CdAl$_4$ (R$\bar{3}$m, no. 166), +2% strain applied along the [11$\bar{2}$0] axis | SevenNet-l3i5 (machine-learned potential) | energy relative to the unstrained cell 0.847 meV/atom | uniaxial stress, positive in tension 0.683 GPa
Sr2ZrSnO6 (I4/m), +0.8% uniaxial strain along [001] | rigid-ion Morse (force field) | energy relative to the unstrained cell 0.774 meV/atom | uniaxial stress, positive in tension 2.220 GPa
Cs$_4$SeS$_4$ (P$\bar{4}$3m, no. 215), (111) plane strained biaxially by +1.5% | PBEsol+D3(BJ) | energy relative to the unstrained cell 1.272 meV/atom | mean in-plane stress, positive in tension 0.375 GPa
Ga$_2$PSb (P$\bar{4}$m2, no. 115), (001) plane strained biaxially by +3% | PBEsol | energy relative to the unstrained cell 13.63 meV/atom | mean in-plane stress, positive in tension 2.842 GPa
cubic perovskite barium metatitanate, +5.4% shear deformation between [001] and [110] | MS2 | energy relative to the unstrained cell 14.99 meV/atom | shear stress 6.995 GPa
WTe2, sheet, +0.75% biaxial strain in its plane | SevenNet-0 (machine-learned potential) | energy relative to the unstrained cell 0.821 meV/atom | mean in-plane stress, positive in tension 0.452 N/m
Cu$_2$MnSn (Ama2, no. 40), +1.5% strain applied along the [100] axis | PET-OMat-S (machine-learned potential) (remark: not the ground state) | energy relative to the unstrained cell 1.268 meV/atom | uniaxial stress, positive in tension 1.811 GPa
alpha-hexaboron monoxide, -4.5% strain applied along the [0001] axis | PBEsol | energy relative to the unstrained cell 22.48 meV/atom | uniaxial stress, positive in tension -22.09 GPa
ZrTi$_2$SnS$_8$ (C2/m, no. 12), uniaxially strained by +3% along [100], zero transverse strain | GFN1-xTB (tight binding) (remark: doubtful: it relaxed to a cell whose proportions differ from the given one's by over 8%) | energy relative to the unstrained cell 2.028 meV/atom | uniaxial stress, positive in tension 1.471 GPa
zinc tetraphosphide (P4$_1$2$_1$2, no. 92), -2.4% strain applied along the [100] axis | MACE-MPA-0 (machine-learned potential) | energy relative to the unstrained cell 1.457 meV/atom | uniaxial stress, positive in tension -1.924 GPa
SnSi$_4$C$_5$ (P3m1, no. 156), +1.6% equibiaxial strain in (0001), other strain components zero | PBEsol | energy relative to the unstrained cell 9.013 meV/atom | mean in-plane stress, positive in tension 7.745 GPa
ZrTi3O8 (P-4m2), -3.6% biaxial strain in the (110) plane, other dimensions held | rigid-ion Morse (force field) | energy relative to the unstrained cell 44.30 meV/atom | mean in-plane stress, positive in tension -17.44 GPa
Ag3AuI4 (P3m1), -1.5% biaxial strain in the (0001) plane, other dimensions held | PBE+D3(BJ) | energy relative to the unstrained cell 2.909 meV/atom | mean in-plane stress, positive in tension -1.030 GPa
LiMg7 (P-6m2), +1% biaxial strain in the (0001) plane, other dimensions held | CHGNet 0.3.0 (machine-learned potential) | energy relative to the unstrained cell 1.014 meV/atom | mean in-plane stress, positive in tension 0.709 GPa
sellaite (magnesium difluoride), (001) plane strained biaxially by +0.8% | PBE | energy relative to the unstrained cell 0.477 meV/atom | mean in-plane stress, positive in tension 1.364 GPa
Ga2Al3As3Sb2 (R3m), +2% biaxial strain in the (11-20) plane | PBEsol | energy relative to the unstrained cell 7.266 meV/atom | mean in-plane stress, positive in tension 2.367 GPa